Computed values

Within ωB97X-D3(BJ), gaseous MoO2H(iPr-amd)⁺ (doublet, rearranged, cation of: (N,N'-diisopropylacetamidinato)hydridodioxomolybdenum) is found to have a Hirshfeld charge on Mo of 0.95 e, a lowest Hirshfeld (stockholder) charge at any one oxygen centre of -0.32 e, a most positive Hirshfeld charge on a single O atom of -0.29 e, a net Hirshfeld spin population at the Mo site of 0.87, a min. Hirshfeld spin on one O atom of 0.01 and a highest oxygen atomic spin population (Hirshfeld) of 0.03.